DFT results

Calculations on the recoil ejection of Cl from the surface of initially bare α-quartz SiO2(0001), closed by siloxane bridges, then modified (added HCl: 0.7 per nm²) (kick along the outward normal to the Cl atom, which has 1 Cl-Si bond to the surface and is outermost, 1.44 nm² cell at 0 K, one trajectory after a recoil of 6.191 eV) with r²SCAN molecular dynamics yield a peak pull-back force F_max(Cl) of 3.60 eV/Å, an outward normal displacement of Cl at peak force of 0.57 Å, a θ_exit (from the surface normal, as the Cl comes clear) of 19 degrees, a parallel kinetic energy E∥ of Cl on clearing the surface of 0.05 eV, a kinetic energy Ek of the slab as the chlorine atom comes free of the surface of 0.22 eV and a largest slab-atom displacement at the moment the ejected Cl comes clear of 0.53 Å.

With r²SCAN molecular dynamics, we obtain for the recoil ejection of Cl from the surface of initially bare TiN(111), ending in Ti, then modified (N replaced by 3 Cl: 3.2 per nm²) (T = 0 K, cell area A = 0.93 nm², E_recoil = 5.047 eV, outward and ⊥ surface, outermost Cl bound to 3 substrate Ti atoms, single trajectory) a peak pull-back force F_max(Cl) of 2.05 eV/Å, an outward normal displacement of Cl at peak force of 0.78 Å, a θ_exit (from the surface normal, as the Cl comes clear) of 4 degrees, a parallel kinetic energy E∥ of Cl on clearing the surface of 0.00 eV, a kinetic energy Ek of the slab as the chlorine atom comes free of the surface of 0.30 eV and a largest slab-atom displacement at the moment the ejected Cl comes clear of 0.47 Å.

Calculations on the recoil ejection of Cl from the surface of initially adsorbate-free Mo(100) slab with Cl added at an areal density of 2.5 nm⁻² (T = 0 K, cell area A = 0.79 nm², E_recoil = 4.989 eV, outward and ⊥ surface, outermost Cl bound to 2 substrate Mo atoms, single trajectory) with r²SCAN molecular dynamics (remark: the fragment may still share charge with the slab where its flight was stopped) yield a peak pull-back force F_max(Cl) of 2.26 eV/Å, an outward normal displacement of Cl at peak force of 0.60 Å, a θ_exit (from the surface normal, as the Cl comes clear) of 0 degrees, a parallel kinetic energy E∥ of Cl on clearing the surface of 0.00 eV, a kinetic energy Ek of the slab as the chlorine atom comes free of the surface of 0.05 eV and a largest slab-atom displacement at the moment the ejected Cl comes clear of 0.07 Å.